PW91 run on C15 HfMo2 finished: N(E) within ~0.2 eV of EF = 0.527 states/eV per atom
r2SCAN run on MoNbCN (Pm) finished: N(E) within ~0.2 eV of EF = 0.471 states/eV per atom
PBEsol run on RhAl3 (Pm-3m), -1% uniaxial strain along [111] finished: N(E) within ~0.2 eV of EF = 0.312 states/eV per atom, average Fermi velocity = 6.199 10⁵ m/s, energy difference ΔE with respect to the unstrained lattice = 0.766 meV/atom, applied uniaxial stress (σ > 0 for tension) = -1.694 GPa
LDA run on PdAg2Cu3Sn2 (Pm) finished: N(E) within ~0.2 eV of EF = 0.293 states/eV per atom
PBE+D3 run on Hg (P6/mmm) finished: N(E) within ~0.2 eV of EF = 0.172 states/eV per atom, average Fermi velocity = 10.56 10⁵ m/s
PBE run on Ti2MnOs (Fm-3m), at 1.5 GPa finished: N(E) within ~0.2 eV of EF = 0.650 states/eV per atom, average Fermi velocity = 4.317 10⁵ m/s, near-EF spin polarization = -31.56 %, largest on-site spin moment = 0.711 μ_B
vdW-DF-C09 run on In4C2Sn (R3m) finished: N(E) within ~0.2 eV of EF = 0.294 states/eV per atom
r2SCAN run on IrRhAl (Pmmm) (remark: doubtful) finished: N(E) within ~0.2 eV of EF = 0.980 states/eV per atom